Computed values

Compound, Symmetry, Case, Method, Remark, Result, lab value
magnesium vanadium oxide (MgVO₃), Cmcm, -1% biaxial strain in the (010) plane, MACE-MPA-0 (machine-learned potential), -, strain energy per atom 1.586 meV/atom; direction-averaged in-plane stress σip (positive for tension) -1.746 GPa, -
Nb6FeRu, Pm-3, -, r2SCAN, -, cell volume per atom 17 Å^3/atom, -
manganese aluminum boride (Mn₃AlB₄), Pmmm, -1% biaxial strain in the (001) plane, PBEsol, -, maximum distance from B to its first-shell neighbors 1.734 Å; lattice strain perpendicular to the (001) planes 0.747 %, -
intermetallic Ti₆MoCu, Cmmm, -, PBEsol, doubtful: it relaxed to a cell whose proportions differ from the given one's by over 8%, electronic density of states near the Fermi level (within about 0.4 eV) 1.296 states/eV per atom; ΔE relative to the I4/mmm configuration -2.409 meV/atom, -
ordered CdS₀.₈Se₀.₂, R3m, -0.5% biaxial strain in the (0001) plane, PBEsol, -, computed band gap Eg 0.6 eV, -
C15 Zn₂Zr, -, -, mBEEF, -, enthalpy of formation -0.3 eV atom⁻¹, formation enthalpy = -148 kJ/mol (298 K)
calcium sodium selenide (CaNa₂Se₂), P-3m1, on the lattice of CaAg2Se2, r2SCAN, -, average nearest-neighbour interatomic distance 2.775 Å; ⟨d⟩ from the Na site to its 7 NNs 2.898 Å, -
intermetallic Co₂Pd₃Fe, Pmm2, -1% uniaxial strain along [001], MACE-MPA-0 (machine-learned potential), -, cell volume per atom 14 Å^3/atom, -
ordered In₀.₂₅Al₀.₇₅P, Amm2, -1% biaxial strain in the (100) plane, PBEsol, -, minimum optical phonon frequency ω_min at the Γ point (imaginary modes negative) 62.61 cm^-1; mean high-frequency relative permittivity 8.886; zero-frequency electronic refractive index (directional average) 2.981, -
CdI2-type S₂Si, -, +6.75% shear strain between [0001] and [11-20], rMS-RPBEl, -, electron effective mass 0.38 m_e, -
B₂S₄Sr, Cccm, -, PBEsol, without LO-TO splitting, ω_max(Γ) 795 cm^-1, -
intermetallic CaPt₂ZnGa, P4/nmm, -, PBEsol, -, bulk modulus B0 118 GPa, -
As₃Ga₆InP₄, R3m, -, PBEsol, -, cell volume per atom 22 Å^3/atom, -
titanium zirconium tantalum selenide (TiZrTaSe₆), P3m1, -, r2SCAN+rVV10, -, enthalpy of formation -1.2 eV atom⁻¹, -
intermetallic ErAl₂, Fd-3m, +0.8% biaxial strain in the (001) plane, PBEsol, -, density 6.158 g cm⁻³; average nearest-neighbour interatomic distance 2.915 Å; minimum first-shell distance around Er 3.227 Å; maximum distance from Er to its first-shell neighbors 3.384 Å; lattice strain perpendicular to the (001) planes -0.233 %, unstrained ErAl2 (Fd-3m): density = 6.203 g/cm³ (X-ray density)
PtGe4, P3121, -, BEEF-vdW, -, cell volume per atom 19 Å^3/atom, -